Compound & Space group & System & Method & Result \\
\hline
BaHfV$_{2}$O$_{8}$ & P$\bar{3}$m1 & - & BEEF-vdW & calculated direct band gap 3.003 eV \\
GaAlS$_{2}$Se & Cm & +2.4% uniaxial strain along [010] & PET-OMAD-S (machine-learned potential) & atomic volume 23 Å³ per atom \\
VMnGa2 & F-43m & on the lattice of VMnAl2 & PBEsol & calculated VBM–CBM gap 0.0 eV \\
TaRu$_{2}$Sb & P4/mmm & - & PET-MAD-S 1.6 (machine-learned potential) & B$_{0}$ 205 GPa \\
Ti2WPd & P4/mmm & - & N12 & average DOS within approximately ±0.2 eV of the Fermi level 0.726 states/eV per atom; mean carrier speed at the Fermi energy 3.389 10⁵ m/s; Drude ħω_p (rms average over x, y and z) 4.373 eV; Drude plasma frequency for light polarized in the basal plane 4.731 eV; c-axis Drude plasma frequency 3.550 eV; direction-averaged ρλ 11.31 10⁻¹⁶ Ω m² \\
BaMgPt2In & I-4m2 & - & r²SCAN & bulk resistivity × MFP, c direction 17.58 10⁻¹⁶ Ω m² \\
Ca$_{2}$HfZrO$_{6}$ & C2/m & - & LDA & electron band mass 0.71 m_0 \\
Nb$_{2}$Ni & C2/m & - & PBEsol & atomic volume 15 Å³ per atom \\